the reaction Rh(cod)(Cp)* → Rh(cod)* + (Cp)* on Rh(111) precovered with 7.6 O per nm² (1.57 nm² cell, cod: 1,5-cyclooctadiene) was studied in harmonic transition-state theory on RPBE//rev-vdW-DF2 (remark: the layer rearranges into a higher form than its reference, and a lower one may exist; the layer has a lower arrangement that the search missed; the search may have missed a lower arrangement of the layer; the path may rise further; only an estimate, as no saddle converged; may be too fast, as any rise to the separated fragments isn't counted; the reactant is unbound in this method, so this means little), where its log₁₀ of the forward rate constant kf (s⁻¹) at 200 °C equals 4.0, its log₁₀ of the forward rate constant kf (s⁻¹) at 300 °C equals 5.6 and its log₁₀ of the forward rate constant kf (s⁻¹) at 400 °C equals 6.8. Within HSE06 on r²SCAN geometries, an O atom (neighbours Ga at 1.83 Å (which has 4 O), Ga at 1.86 Å (3 O), Zn at 2.09 Å (5 O); 3.73 Å from the defect) at an O vacancy holding one H (charge 0; as H on metal; the missing O was bonded to 2 Ga and 1 Zn; nearest metals Ga at 1.8 Å, Ga at 2.0 Å, Zn at 2.4 Å, Ga at 3.6 Å and Ga at 3.6 Å) in amorphous Ga-Zn oxide (Ga:Zn = 2:1) (remark: a learned potential made the glass; it may ionize in a larger cell; this form is never the stable one in HSE06) is found to have a s-channel spin population in the atom's projector augmented-wave sphere of 0.010 electrons and a p-orbital spin population in the atom's PAW sphere of 0.055 electrons. Within DFT (r2SCAN), Cr on Al's site in wurtzite AlN (P63mc) (charge -1, 4 unpaired electrons) is found to have a smallest eigenvalue of the on-site force-constant matrix of Cr of 7.6 eV/Å², an intermediate principal value of the onsite force-constant tensor Φii of the chromium atom of 7.6 eV/Å² and an on-site IFC of Cr (stiffest axis) of 16.7 eV/Å². barium-doped Hf0.5Zr0.5O2, monoclinic P21/c polymorph, 3.12% cation-site substitution, 1.56% of O sites vacant as compensation (in-plane lattice fixed to the polar phase's (001) plane at -1% biaxial strain, most stable orientation of this phase, one Zr16Hf15BaO63 special quasirandom structure) was studied in DFT (r2SCAN) (remark: not checked against measurements), where its energy referenced to the polar Pca21 film equals -30.3 meV per formula unit. An O atom (in C4H13N2O3Si; bonded to H and O; accepting an H bond from O, donating an H bond to O) of the adsorbed product of the step O-SiH(NMe2)2* + O3 → O-SiH(NMe2)(NMeCH2-OOOH)* (earlier: SiH(NMe2)3 binds at O-H and loses NMe2 as HNMe2) on α-cristobalite SiO2(101) with 4.9 Q³ silanols/nm² (adsorbed at a surface density of 0.61 × 10¹⁴ per cm²) was studied in PBEsol ΔSCF on r²SCAN+rVV10 geometries (remark: its lab check passed, but had no case like this; the product may have lower forms; less sure, as electrons probably drifted into a level that the hole pulls down), where its EB(O 1s) (adsorbate-free surface E_vac = 0, calibrated to one experimental line) equals 539.32 eV and its XPS chemical shift of O 1s from the substrate component equals 1.38 eV. the reaction chd* → cyclo[CH2CHCHCHCHCH]* + H* on Mo(110) precovered with 2.3 (EtCp) per nm² (1.75 nm² cell, chd: 1,3-cyclohexadiene) was studied in rev-vdW-DF2, where its breaking C-H bond distance at the TS equals 1.52 Å, its magnitude of the imaginary frequency at the transition state in the rigid-slab approximation equals 917 cm⁻¹, its net charge on the adsorbate at the saddle point (Bader partitioning) equals -1.18 e and its ΔZPE‡ (forward) equals -0.15 eV. The reaction N-H* + N-Ta(NH2)4* → (N)2Ta(NH2)3* + NH3 (condensation; following N-H* + TaCl5 → N-TaCl4* + HCl and then N-TaCl4* + NH3 → N-TaCl3(NH2)* + HCl and then N-TaCl3(NH2)* + NH3 → N-TaCl2(NH2)2* + HCl and then N-TaCl2(NH2)2* + NH3 → N-TaCl(NH2)3* + HCl and then N-TaCl(NH2)3* + NH3 → N-Ta(NH2)4* + HCl; the grafted Ta is bonded to one NH of the surface) on (0001) face of β-Si3N4 bearing 6.0 NH2 and 6.0 NH per 100 Å² (1.50 nm² surface cell) was studied in r²SCAN+rVV10 (remark: may be largely strain), where its final-state Ta–N bond length (new bond) equals 2.10 Å. the (21-31) twin boundary in hcp Ti was studied in DFT (r2SCAN) (remark: not checked against measurements; r2SCAN puts another bulk phase lower; may depend on the cell's size; the boundary is a wide layer), where its work of separation per unit area equals 3.49 J/m².